Simulation summary

Calculations on IrPtNiGa [P4/nmm] with MACE-MPA-0 (machine-learned potential) yield a bulk modulus K of 221 GPa. With HSEsol, we obtain for Sr<sub>2</sub>CdZnO<sub>2</sub>Te<sub>2</sub> [P3m1] a bulk modulus K of 52 GPa. Calculations on TiNb2Cd [P42/mmc] with HSE yield a bulk modulus K of 150 GPa. Experiment gives unstrained CdF2 (Fm-3m) a bulk modulus of 106 GPa. With PET-MAD-S 1.6+D3(BJ) (machine-learned potential), we obtain for CdF2 [Pnma] (on the lattice of CaF2) a bulk modulus K of 83 GPa. With PET-OMat-S (machine-learned potential), we obtain for GaAlBSb<sub>3</sub> [Cc] (P1-type order, 71% pairs of dissimilar atoms) a bulk modulus K of 57 GPa. With GGA-PBEsol, we obtain for Pt<sub>6</sub>NiBi [P4/mmm] a bulk modulus K of 219 GPa. Calculations on TiGa2 [Cmmm] with SevenNet-0 (machine-learned potential) yield a bulk modulus K of 92 GPa. With PET-OMat-S (machine-learned potential), we obtain for RhCo<sub>6</sub> [C2/m] a bulk modulus K of 167 GPa. Calculations on Na2Bi2O2SSe [P4mm] with SevenNet-l3i5+D3(BJ) (machine-learned potential) yield a bulk modulus K of 74 GPa. Calculations on Ta<sub>4</sub>HfW<sub>5</sub> [P4/mmm] with GGA-PBEsol yield a bulk modulus K of 243 GPa. With EAM (force field), we obtain for B11 TiAg a bulk modulus K of 94 GPa. Calculations on Sb<sub>2</sub>Ga<sub>2</sub>S<sub>5</sub>Se [C2] with GGA-PBEsol yield a bulk modulus K of 34 GPa.